First-principles data

When the O atom (of those within 4 Å) whose 1s level changes most at an O vacancy (charge +2) in amorphous InGaZnO4 generated with a cooling rate of 3 K/ps is calculated with r2SCAN with a full core hole (remark: such values missed their lab check; a learned potential made the glass; some sites aren't minima in HSE06; some sites include a lasting rearrangement of the glass), the O K-edge XAS center-of-mass shift vs. the same atom with no defect (avg. of 16 sites) is -0.07 eV, the shift of the intensity-weighted mean energy of the oxygen K-edge absorption from the same atom's defect-free value, minimum over 16 sites is -0.52 eV, the first-moment (centroid) shift ΔE of the O K-edge absorption versus the same atom in the defect-free host, highest of 16 sites is 0.22 eV and the site-to-site variation in the centroid shift of the oxygen K-edge absorption spectrum (1σ, 16 sites) is 0.21 eV.
We ran LAK with a full core hole on r2SCAN geometries on the O atom (of those within 4 Å) whose 1s level changes most at an O vacancy (charge 0) in amorphous In-Ga-Zn oxide (In:Ga:Zn = 2:1:2) (remark: such values missed their lab check; a learned potential made the glass; some sites may ionize in a larger cell) and found that its O K-edge XAS center-of-mass shift vs. the same atom with no defect (avg. of 16 sites) is -0.01 eV, its shift of the intensity-weighted mean energy of the oxygen K-edge absorption from the same atom's defect-free value, minimum over 16 sites is -0.33 eV, its first-moment (centroid) shift ΔE of the O K-edge absorption versus the same atom in the defect-free host, highest of 16 sites is 0.20 eV, its site-to-site variation in the centroid shift of the oxygen K-edge absorption spectrum (1σ, 16 sites) is 0.15 eV, its O K-edge XAS center-of-mass shift vs. the same atom with no defect (avg. of the 4 sites with 2 O–Ga and 1 O–Zn bonds) is 0.03 eV and its O K-edge XAS center-of-mass shift vs. the same atom with no defect (avg. of the 4 sites with 2 O–In and 2 O–Zn bonds) is -0.05 eV.